DFT results

Q: What does WC give for the neutral point defect Ga(Cu) in BaCu2GaSe4 in I-42m, No. 121 (relative to the pure elements, supercell of 32 atoms) (remark: doubtful: it includes the strain energy of another functional's geometry)?
A: The formation enthalpy is -1.12 eV.

Task: estimate the PET-MAD-S 1.6 (machine-learned potential) result for the neutral point defect V(Ga) (site 1 of 6) in Ga6P2AsSb3 in P1, No. 1 (relative to the pure elements, supercell of 24 atoms).
Answer: formation enthalpy 3.12 eV

Task: estimate the mBEEF result for a neutral Co vacancy (6-fold site) in Co5Se8 in I-4m2 (26-atom cell, Se-rich) (remark: doubtful: it includes the strain energy of another functional's geometry).
Answer: formation enthalpy 1.38 eV

Q: What does MS-B86bl give for the neutral point defect V(Ir) in Ti2IrCo2PtAl2 in P-4m2, No. 115 (relative to the pure elements, supercell of 32 atoms) (remark: doubtful: it includes the strain energy of another functional's geometry)?
A: The formation enthalpy is 2.79 eV.